At the PET-OMat-S (machine-learned potential) level, nickel incorporated on the palladium sublattice in PdPtSi in Pnma, no. 62 (1 in every 8 substituted) shows a ΔE_sub of 0.7 eV.
At the hybrid DFT (HSE06) level, a neutral vacancy on the gallium sublattice (site 2 of 7) in Ga₇P₄As₂Sb in Cm, no. 8 (42-atom supercell) (remark: doubtful) shows a net magnetic moment of the simulation cell (spin only) of 1 Bohr magnetons.
According to DFT (r2SCAN), a neutral vacancy on the arsenic sublattice (site 2 of 2) in BiY₄As₂Se in P2/m, no. 10 (32-atom supercell) has a mean radial displacement of the defect's first coordination shell (positive outward) of 0.035 Å and a maximum host-atom displacement of 0.039 Å.
According to hybrid DFT (HSE06), a neutral vacancy on the yttrium sublattice (site 1 of 2) in RuY₂LaCa in P4/mmm, no. 123 (vs. pure elements, 30 atoms/cell) (remark: doubtful: it includes the strain energy of another functional's geometry) has a formation energy E_f of 2.0 eV.
According to r2SCAN+rVV10, the (010) face of lithium azide (LiN₃) (6.6 Å thick) has an ionisation energy of 6.1 eV.
According to DFT (r2SCAN), a neutral As vacancy (site 5 of 5) in Ga4Al2PAs5 in Pm (24-atom cell) has a mean radial displacement of the defect's first coordination shell (positive outward) of -0.250 Å and a maximum host-atom displacement of 0.512 Å.
According to rev-vdW-DF2, AlMnTe₄ in P2/m, no. 10 has a volume per atom of 26 Å³/atom.
At the HISS level, a neutral Ta vacancy (site 2 of 3) in Ta7Nb9 in Pm-3m (32-atom cell) shows a near-Fermi-level density of states (DOS, window half-width ≈ 0.4 eV) of 0.937 states/eV per atom.
According to HISS, Cu₄PdY₅(110) surface in P4/mmm, no. 123 (9.7 Å thick) has a vacuum work function of 3.2 eV.
At the HSEsol level, an isolated sheet of SnLa₂I₂ in P-3m1, no. 164 (thickness 1 layer) shows an EA of 4.2 eV.
According to DFT (r2SCAN), P substituting for B (6-fold site) in MgB4 in Pnma (1 in 32) has a unit-cell parameter b of 4.436 Å, an average bond length at the dopant site (6 nearest neighbors) of 1.945 Å and a relative variation of the volume per atom of 2.755 %.
According to vdW-DF3-opt1, a neutral vacancy on the tantalum sublattice (site 3 of 3) in Mo₆Ta₅Zr in C2/m, no. 12 (24-atom supercell) has a near-Fermi-level density of states (DOS, window half-width ≈ 0.4 eV) of 0.998 states/eV per atom.
According to DFT (r2SCAN), Al substituting for In in Mg3In2Sn3 in P-1 (1 in 8) (remark: doubtful: this method may have relaxed the cell to another structure than the given one) has a near-Fermi-level density of states (DOS, window half-width ≈ 0.4 eV) of 0.367 states/eV per atom.
At the DFT (PBEsol) level, GaSc₃Y₄C₄O₄ in Pm, no. 6 shows a formation energy per atom of -1.7 eV atom⁻¹.
At the DFT (PBEsol) level, NiTa₂Si₂(100) surface in C2/m, no. 12 (8.3 Å thick) shows a surface energy per unit area of 3.1 J/m^2.
At the vdW-DF3-opt2 level, iodine incorporated on the sulfur sublattice (6-fold site) in SnNb₆S₈ in P-3, no. 147 (1 in every 16 substituted) shows a near-Fermi-level density of states (DOS, window half-width ≈ 0.4 eV) of 0.346 states/eV per atom.